compound & space group & case & functional & remark & result \\
\hline
SnBiSbTe$_4$ & - & two-dimensional crystal & r2SCAN & - & conduction band minimum below the vacuum level 4.25 eV \\
Nb8As3P5 & Cmm2 & - & HSE12s & - & electronic density of states near the Fermi level (within about 0.4 eV) 0.170 states/eV per atom \\
Mo$_2$GaC MAX phase & P6$_3$/mmc & - & rMS-RPBEl & - & electronic density of states near the Fermi level (within about 0.4 eV) 0.570 states/eV per atom \\
YCu2O4 & I41/a & - & PBEsol & - & net magnetic moment μ 0.12 μ_B/atom \\
tetragonal Rb$_2$NiBr$_5$ & I4mm & - & r2SCAN & - & largest atomic spin magnetic moment 0.918 Bohr magnetons \\
hexagonal SrAuP & P6$_3$/mmc & (11$\bar{2}$0) slab, thickness t = 4.3 Å & sX-LDA & - & ionization potential 3.91 eV \\
orthorhombic Rb$_3$NbSe$_2$Te$_2$ & Fmm2 & - & PET-OMat-S (machine-learned potential) & - & ΔH$_f$ -0.97 eV atom⁻¹ \\
monoclinic VSbO$_5$ & C2/c & - & HSE06 & - & calculated largest spacing between adjacent energy levels near the Fermi level 3.492 eV; calculated E$_{gap}$ (HOMO-LUMO) 3.492 eV \\
tetragonal Ti$_8$In & I4/mmm & (100) slab, thickness t = 13.3 Å & r2SCAN & - & electronic density of states near the Fermi level (within about 0.2 eV) 1.362 states/eV per atom \\
rhombohedral LiCa$_3$SbO$_6$ & R$\bar{3}$c & Na$_{\mathrm{Ca}}$, 1 out of 12 & r2SCAN & - & a 9.392 Å; lattice parameter c 10.83 Å; mean dopant–neighbour distance over the 6 closest atoms 2.502 Å; per-atom volume change ΔV/V$_0$ 0.190 % \\
orthorhombic SrMgAu & Pnma & - & PBEsol & - & electronic density of states near the Fermi level (within about 0.4 eV) 0.535 states/eV per atom \\
Nb2MoSi2 & P4/mbm & neutral C interstitial, 30-atom cell & r2SCAN+SOC & - & electronic density of states near the Fermi level (within about 0.4 eV) 0.618 states/eV per atom \\
orthorhombic Ca$_2$MgWN$_4$ & Pmn2$_1$ & - & SCAN & doubtful: it includes the strain energy of another functional's geometry & ΔH$_f$ -1.18 eV atom⁻¹ \\
trigonal ZrTa$_4$Nb$_3$N$_8$ & P3m1 & - & PBEsol & - & ΔH$_f$ -1.35 eV atom⁻¹ \\
rhombohedral Zr$_6$RuIn & R$\bar{3}$ & neutral V$_{\mathrm{In}}$, 32-atom supercell & r2SCAN & - & mean radial shift ⟨Δr⟩ of the defect's first neighbours (negative if inward) 0.015 Å; largest displacement magnitude among host-lattice atoms 0.048 Å \\
NaRhF6 & Fm-3m & - & HSE06 & - & largest atomic spin magnetic moment 1.267 Bohr magnetons \\
hexagonal Ba$_2$Sr$_3$InGa$_5$ & P$\bar{6}$m2 & neutral V$_{\mathrm{Ga}}$ (4-fold site), 33-atom supercell & r2SCAN & - & mean radial shift ⟨Δr⟩ of the defect's first neighbours (negative if inward) -0.042 Å; largest displacement magnitude among host-lattice atoms 0.162 Å \\
monoclinic Sr$_2$Pt$_2$Al$_3$ & C2/m & (001) slab, thickness t = 19.4 Å & r2SCAN & - & electronic density of states near the Fermi level (within about 0.2 eV) 0.371 states/eV per atom \\
SrPtAl2Si & I4mm & (100) surface, 6.3 Å film & HSE06 & doubtful: it includes the strain energy of another functional's geometry & surface energy 1.18 J/m2 \\
TiVO4 & Pca21 & - & PBEsol & doubtful & calculated largest spacing between adjacent energy levels near the Fermi level 1.398 eV \\
monoclinic InAlPAs & Cm & (010) slab, thickness t = 8.2 Å & sX-LDA & - & calculated bandgap 1.66 eV \\
orthorhombic BaPbHf$_2$O$_6$ & Amm2 & Cu$_{\mathrm{Pb}}$, 1 out of 4 & r2SCAN+rVV10 & - & total spin moment per cell 1 Bohr magnetons; largest atomic spin magnetic moment 0.635 Bohr magnetons \\
monoclinic HfTiS$_2$Se$_2$ & P2/m & - & rVV10 & - & calculated bandgap 0.00 eV \\
YCoGe & P4/nmm & neutral Ge vacancy, 24-atom cell & r2SCAN & - & electronic density of states near the Fermi level (within about 0.4 eV) 0.691 states/eV per atom \\
monoclinic ZrNbNO$_3$ & P2$_1$ & (100) slab, thickness t = 5.0 Å & PBEsol & - & surface energy 1.14 J/m2 \\
trigonal TaSn$_3$S$_2$Se$_6$ & P3m1 & neutral Se$_{\mathrm{Sn}}$ (site 3 of 3), 48-atom supercell & HSE06+D3(BJ) & - & electronic density of states near the Fermi level (within about 0.4 eV) 0.164 states/eV per atom \\
tetragonal MgYPd$_5$As$_2$ & P4/mmm & - & MACE-MPA-0 (machine-learned potential) & - & VRH shear modulus G 22.34 GPa; aggregate Young's modulus Y (VRH) 62.52 GPa; stiffness matrix element C11 149.1 GPa; stiffness matrix element C12 56.50 GPa; stiffness matrix element C13 97.78 GPa; stiffness matrix element C33 140.1 GPa \\
orthorhombic CoPt$_5$Ni$_6$ & Immm & - & PBEsol & - & bulk modulus K 248 GPa \\
YAuIn & P-62m & (10-10) surface, 6.6 Å film & r2SCAN+SOC & doubtful & electronic density of states near the Fermi level (within about 0.2 eV) 1.037 states/eV per atom \\
monoclinic ScCu$_2$O$_4$ & C2/c & La$_{\mathrm{Sc}}$, 1 out of 4 & vdW-DF2 & - & total spin moment per cell 3.518 Bohr magnetons \\
rhombohedral Ni$_6$AgS$_8$ & R$\bar{3}$ & Cl$_{\mathrm{S}}$ (next to 1 Ag and 3 Ni), 1 out of 16 & SOGGA & doubtful: it includes the strain energy of another functional's geometry & substitutional energy 0.13 eV \\
tetragonal CoFe & P4mm & neutral V$_{\mathrm{Co}}$ (site 3 of 4), 32-atom supercell & PBEsol & - & electronic density of states near the Fermi level (within about 0.4 eV) 0.804 states/eV per atom; spin polarization ratio near the Fermi energy -51.09 %; total spin moment per cell 68.24 Bohr magnetons; largest atomic spin magnetic moment 2.782 Bohr magnetons \\